DFT results

Formula & Symmetry & Case & Method & Remark & Result \\
\hline
CdGeI4 & P-3m1, No. 164 & - & r2SCAN+rVV10 & - & atomic volume 35.7 Å^3/atom \\
Mg2AuI5 & C2/m & - & HSE06 & - & theoretical band gap 3.48 eV \\
Ba2Sc8Pd6CuSb8S2 & P-4m2 & - & r2SCAN & - & formation energy -1.23 eV/atom \\
Cu4S3 & R-3m, No. 166 & (01-18)-oriented surface & PBEsol & - & surface energy σ 0.30 J m-2 \\
FeCoGa6 & Cmmm & - & r2SCAN & - & maximum on-site magnetic moment 0.81 μB; saturation magnetisation μ_0M_s 0.09 T; spin polarization ratio at the Fermi energy (absolute value) 77 %; ferromagnetic stabilization energy relative to the lowest competing magnetic order 22 meV per magnetic atom \\
B19 WIr & Pmma & (001) surface & r2SCAN & - & work function φ 5.11 eV \\
ScAl19As20 & P-4, No. 81 & - & r2SCAN & - & total magnetic moment per atom 0.00 Bohr magnetons per atom \\
TiRu3Ga3 & Cmcm, No. 63 & (0 1 0)-oriented surface & r2SCAN & - & work function φ 3.58 eV \\
Ti4AlGeSi6 & P-1, No. 2 & - & r2SCAN & - & density 4.39 g/cc; energy above the convex hull of competing phases 83 meV per atom; crystal binding energy relative to isolated atoms 4.99 eV/atom; electronic DOS g(EF) 0.44 per eV per atom \\
Sc4Mg3Si2 & P2/m, No. 10 & (0 0 1)-oriented surface & r2SCAN & - & surface energy σ 1.05 J m-2 \\
Cr2B9P13 & R3m & - & HSE06 & - & total magnetic moment per atom 0.00 Bohr magnetons per atom \\
AlNbF8 & P-1, No. 2 & - & optB86b-vdW & - & theoretical minimum direct energy gap 5.27 eV \\
FePt8 & I4/mmm, No. 139 & - & r2SCAN & - & maximum on-site magnetic moment 3.58 μB; saturation magnetisation μ_0M_s 0.51 T; spin polarization ratio at the Fermi energy (absolute value) 4 %; ferromagnetic stabilization energy relative to the lowest competing magnetic order 46 meV per magnetic atom \\
CuCrO2 & R-3m, No. 166 & - & r2SCAN+U & - & shear modulus G 57 GPa; E 155 GPa \\
Zr13Hg6N8 & R-3m & (0001) surface & r2SCAN & on (0001), nearest to Hg & dissociation barrier of adsorbed H2O (r2SCAN) 1.37 eV; energy barrier for dissociating gaseous H2O on the surface (r²SCAN) 1.11 eV; r2SCAN transition-state energy for H2O dissociation 1.11 eV \\
BaLaAlTiO6 & Pmmm, No. 47 & (0 0 1)-oriented surface & r2SCAN & - & surface energy σ 1.30 J m-2 \\
In2Ta4O11 & R-3c, No. 167 & - & HSE06 & - & theoretical minimum direct energy gap 2.11 eV; theoretical fundamental gap including spin–orbit effects 1.64 eV; density 8.77 g/cc; energy above the convex hull of competing phases 73 meV per atom \\
ScGe & Pnma, No. 62 & - & r2SCAN & - & atomic volume 19.0 Å^3/atom \\
MgWN2 & R3m, No. 160 & - & a fit to the RPA's screening (on r2SCAN's bands) & - & range-separation parameter 1.49 Å⁻¹ \\
Li2Mg3F8 & P43212, No. 96 & - & r2SCAN+rVV10 & - & total magnetic moment per atom 0.00 Bohr magnetons per atom \\
Zn2CoFe3O8 & R-3m, No. 166 & - & r2SCAN+U & - & shear modulus G 61 GPa; E 165 GPa \\
ZrSn2 & P6222, No. 180 & - & HSE06 & - & formation energy -0.47 eV/atom \\
Ni6IrSb & Fm-3m, No. 225 & (1 1 1)-oriented surface & r2SCAN & on the Ni3Ir side of (111), C next to Ir, H to Ir and Ni & final-state energy for CH4 dissociation onto adjacent sites (r2SCAN) -0.13 eV \\
Sc10Zr5Ru10Ag9Si & I4, No. 79 & (0 0 1)-oriented surface, slab: large & the study of adsorption in BEEF-vdW (on RPBE's structures) & - & BEEF-vdW ensemble uncertainty in the H adsorption energy 0.09 eV; BEEF-vdW ensemble spread in ΔE_ads(CO) 0.16 eV; σ_BEEF-vdW(ΔE_ads(H) − ΔE_ads(CO)) 0.10 eV \\
Ni23Ge6Se4 & C222 & - & r2SCAN & - & density 8.44 g/cc; energy above the convex hull of competing phases 18 meV per atom; crystal binding energy relative to isolated atoms 4.51 eV/atom; electronic DOS g(EF) 0.39 per eV per atom \\
In14AlSb3As12 & I-4, No. 82 & (1 2 0)-oriented surface & r2SCAN & - & surface energy σ 0.55 J m-2 \\
LiMg2ZnInO5 & Cm & - & r2SCAN & - & formation energy -2.27 eV/atom \\
LaRhGe2 & Cmcm, No. 63 & (1 3 1)-oriented surface & r2SCAN & - & r²SCAN adsorption energy E_ads of molecularly adsorbed H2 -0.14 eV \\
Sr4ON & P2/m & (102) surface & r2SCAN & - & surface energy σ 0.66 J m-2 \\
TlIn7P8 & F-43m, No. 216 & - & r2SCAN+rVV10 & - & total magnetic moment per atom 0.00 Bohr magnetons per atom \\
Fe4CoGa4 & I4/mmm, No. 139 & - & r2SCAN & - & shear modulus G 54 GPa; E 143 GPa \\
Zn2As2O7 & P-3, No. 147 & - & r2SCAN+rVV10 & - & formation energy -1.37 eV/atom \\